With DFT (r2SCAN), we obtain for cubic Sc3InN4 (Pm-3m) a bulk modulus of 205 GPa.

With PET-OMat-S (machine-learned potential), we obtain for orthorhombic Mn3ZnCo2Ga2N2 (Fmmm) a bulk modulus of 117 GPa.

Calculations on monoclinic PtCu2Al2 (C2/m) with DFT (PBE) yield a bulk modulus of 146 GPa.

With DFT (PBE), we obtain for rhombohedral lithium niobate (R3c) a bulk modulus of 103 GPa. Experimentally, it has a bulk modulus of 117.38 GPa (trigonal, single crystal, 298 K, Hill average of single-crystal constants, adiabatic, ultrasonic pulse).

With DFT (PBE), we obtain for L1₂-ordered AgPt3 a bulk modulus of 203 GPa.

Calculations on cubic BaPbAlTaO6 (F-43m) with DFT (r2SCAN) yield a bulk modulus of 185 GPa.

With DFT (PBE), we obtain for K5Cl3Br2 (C2/m) a bulk modulus of 16 GPa.

Calculations on Sr4AlGa3Si4H4 (P3m1) with PET-OMat-S (machine-learned potential) yield a bulk modulus of 51 GPa.

Calculations on In2Ga3AlSbAs5 (Cm) with PET-OMat-S (machine-learned potential) yield a bulk modulus of 52 GPa.

With EAM (force field), we obtain for CoCuAl3 (P3m1) a bulk modulus of 90 GPa.

Calculations on tetragonal Cs2NO8I (I-4m2) with MACE-MPA-0 (machine-learned potential) yield a bulk modulus of 11 GPa.

With PET-OMAD-S+D3(BJ) (machine-learned potential), we obtain for monoclinic W2Mo3S3Se7 (Cm) a bulk modulus of 75 GPa.